First-principles data

compound	symmetry	case	method	result
Nb₃Ta₁₀	P1̄	-	PBEsol+DMFT	largest persistent d-electron local moment in the paramagnet 0.144 μB; largest instantaneous d-electron local moment 1.734 μB; quasiparticle mass renormalisation 1.028
Ni4Cu2Ag	Amm2	-	PBEsol+DMFT	largest persistent d-electron local moment in the paramagnet 0.330 μB; largest instantaneous d-electron local moment 1.020 μB; quasiparticle mass renormalisation 2.312
Ta2V2C3	P-1	-	PBEsol+DMFT	largest persistent d-electron local moment in the paramagnet 0.174 μB; largest instantaneous d-electron local moment 1.762 μB; quasiparticle mass renormalisation 1.164
Sc2FeCo3	P63/mmc	-	PBEsol+DMFT	largest persistent d-electron local moment in the paramagnet 0.903 μB; largest instantaneous d-electron local moment 1.995 μB; quasiparticle mass renormalisation 1.719
RhInF₆	R3̄	-	PBEsol+DMFT	largest persistent d-electron local moment in the paramagnet 0.027 μB; largest instantaneous d-electron local moment 0.778 μB
stannite-type copper zinc germanium sulfide	-	chromium on the zinc site, on 1 of 5 sublattice sites	PBEsol+DMFT	largest persistent d-electron local moment in the paramagnet 4.288 μB; largest instantaneous d-electron local moment 4.373 μB
AlMnTlF₆	P312	neutral interstitial hydrogen atom, periodic cell with 27 atoms	PBEsol+DMFT	largest persistent d-electron local moment in the paramagnet 4.919 μB; largest instantaneous d-electron local moment 4.926 μB
CrLiBr₄	-	sheet	PBEsol+DMFT	largest persistent d-electron local moment in the paramagnet 3.164 μB; largest instantaneous d-electron local moment 3.333 μB
W5Cr	C2/m	-	PBEsol+DMFT	largest persistent d-electron local moment in the paramagnet 0.157 μB; largest instantaneous d-electron local moment 1.877 μB; quasiparticle mass renormalisation 1.070
L12 Ni3Fe	Pm-3m	(311) surface, 4.2 Å film	PBEsol+DMFT	largest persistent d-electron local moment in the paramagnet 2.744 μB; largest instantaneous d-electron local moment 2.885 μB
RuYO₃(100) slab	Pnma	slab thickness = 8.7 Å	PBEsol+DMFT	largest persistent d-electron local moment in the paramagnet 0.796 μB; largest instantaneous d-electron local moment 1.496 μB
palladium(II) oxychloride	I4₁/amd	-	PBEsol+DMFT	largest persistent d-electron local moment in the paramagnet 0.000 μB; largest instantaneous d-electron local moment 0.826 μB
VTiO₄(100) slab	Pmma	slab thickness = 3.8 Å	PBEsol+DMFT	largest persistent d-electron local moment in the paramagnet 0.645 μB; largest instantaneous d-electron local moment 1.592 μB; quasiparticle mass renormalisation 2.048
Pt₆Cr₂B	-	(111) film, around 14 Å in thickness, indices relative to the ordered structure's axes, outermost Cr exchanged for W	PBEsol+DMFT	largest persistent d-electron local moment in the paramagnet 4.340 μB; largest instantaneous d-electron local moment 4.425 μB
FeCrVSi(110) slab	F4̄3m	slab thickness = 6.0 Å	PBEsol+DMFT	largest persistent d-electron local moment in the paramagnet 2.557 μB; largest instantaneous d-electron local moment 3.073 μB
corundum-type Ti2O3	R-3c	-	PBEsol+DMFT	largest persistent d-electron local moment in the paramagnet 0.160 μB; largest instantaneous d-electron local moment 1.329 μB
Ti6IrCo	I4/mmm	(100) surface, 4.3 Å film	PBEsol+DMFT	largest persistent d-electron local moment in the paramagnet 0.186 μB; largest instantaneous d-electron local moment 1.707 μB; quasiparticle mass renormalisation 1.209
Sn₂Ag₅Pd	P3m1	-	PBEsol+DMFT	largest persistent d-electron local moment in the paramagnet 0.004 μB; largest instantaneous d-electron local moment 0.645 μB
TaCr₃Ag₂S₈	R3̄m	neutral silver antisite on the sulfur site (next to 1 Ag, 2 Cr and 1 Ta), periodic cell with 28 atoms	PBEsol+DMFT	largest persistent d-electron local moment in the paramagnet 3.249 μB; largest instantaneous d-electron local moment 3.466 μB
Al₃Co(101̄0) slab	P3̄m1	slab thickness = 14.6 Å	PBEsol+DMFT	largest persistent d-electron local moment in the paramagnet 0.369 μB; largest instantaneous d-electron local moment 1.401 μB; quasiparticle mass renormalisation 1.460
Fe3Co2Pt4	C2/m	(001) surface, 15.0 Å film	PBEsol+DMFT	largest persistent d-electron local moment in the paramagnet 2.894 μB; largest instantaneous d-electron local moment 3.021 μB
LiNbO2	P63/mmc	Co substituting for Nb, 25% Co	PBEsol+DMFT	largest persistent d-electron local moment in the paramagnet 2.792 μB; largest instantaneous d-electron local moment 2.827 μB
Ti3Au4	I4/mmm	-	PBEsol+DMFT	largest persistent d-electron local moment in the paramagnet 0.424 μB; largest instantaneous d-electron local moment 1.690 μB; quasiparticle mass renormalisation 1.332
WAs2	C2/m	Co substituting for W, 1 in 12	PBEsol+DMFT	largest persistent d-electron local moment in the paramagnet 0.158 μB; largest instantaneous d-electron local moment 1.383 μB
Co2Ga2Sn	P-3m1	-	PBEsol+DMFT	largest persistent d-electron local moment in the paramagnet 0.177 μB; largest instantaneous d-electron local moment 1.363 μB; quasiparticle mass renormalisation 1.387
SnMn₃	P6₃/mmc	bismuth on the tin site, on 1 of 6 sublattice sites	PBEsol+DMFT	largest persistent d-electron local moment in the paramagnet 2.116 μB; largest instantaneous d-electron local moment 2.734 μB
Sn₂Pd₈Pt	-	(001) film, with a thickness of about 12 Å, orientation given in the ordered crystal's own axes	PBEsol+DMFT	largest persistent d-electron local moment in the paramagnet 0.069 μB; largest instantaneous d-electron local moment 0.684 μB; quasiparticle mass renormalisation 1.049
Al₆Rh₃Co₂Pt	Cmmm	-	PBEsol+DMFT	largest persistent d-electron local moment in the paramagnet 0.339 μB; largest instantaneous d-electron local moment 1.354 μB; quasiparticle mass renormalisation 1.429
FeLa₃C₃	Cmcm	-	PBEsol+DMFT	largest persistent d-electron local moment in the paramagnet 0.469 μB; largest instantaneous d-electron local moment 1.755 μB; quasiparticle mass renormalisation 1.342
VLiSe₂(112̄0) slab	R3m	slab thickness = 10.1 Å	PBEsol+DMFT	largest persistent d-electron local moment in the paramagnet 0.250 μB; largest instantaneous d-electron local moment 1.901 μB
AuFe₄Zr	F4̄3m	aluminum on the iron site, on 1 of 16 sublattice sites	PBEsol+DMFT	largest persistent d-electron local moment in the paramagnet 1.691 μB; largest instantaneous d-electron local moment 2.317 μB
VZrSi₂O₇	C2	neutral oxygen-site vacancy (site 3 of 4), periodic cell with 33 atoms	PBEsol+DMFT	largest persistent d-electron local moment in the paramagnet 2.935 μB; largest instantaneous d-electron local moment 3.012 μB